MnMoN2 in R3m / DFT (r2SCAN) / calculated density 7.42 g/cc / E_compound − E_competing phases -53 meV/atom / cohesive energy (E_coh) 5.25 eV atom⁻¹